{"compound": "hexagonal Fe₄GdB", "space_group": "P6/mmm, hexagonal", "system": "(101̄2) surface", "method": "r2SCAN meta-GGA", "surface energy [J/m2]": 2.30}